Calculated properties

When O_i–As_Ge in diamond-cubic Ge (at the measured lattice, charge +1, C1 symmetry, atom: the defect's O, with 2 Ge as neighbours) is calculated with DFT-r2SCAN, the on-site force constant (stiffest axis, with all other atoms held) is 38.7 eV/Å², the on-site force constant (middle axis, with all other atoms held) is 7.24 eV/Å² and the on-site force constant (softest axis, with all other atoms held) is 0.68 eV/Å².
When H_i–Y_La in hexagonal La2O3 (charge +1, C1 symmetry, atom: the defect's H, with 1 O, 1 Y and 2 La as neighbours) is calculated with DFT-r2SCAN, the on-site force constant (stiffest axis, with all other atoms held) is 39.8 eV/Å², the on-site force constant (middle axis, with all other atoms held) is 4.78 eV/Å², the on-site force constant (softest axis, with all other atoms held) is 1.52 eV/Å² and the harmonic zero-point energy with H less that with D is 89 meV.
We ran DFT-r2SCAN on H_i–Na_Mg in magnesium oxide MgO in Fm-3m (charge 0, Cs symmetry, atom: the defect's Na, with 1 H and 6 O as neighbours) and found that its on-site force constant (stiffest axis, with all other atoms held) is 14.2 eV/Å², its on-site force constant (middle axis, with all other atoms held) is 9.49 eV/Å² and its on-site force constant (softest axis, with all other atoms held) is 9.24 eV/Å².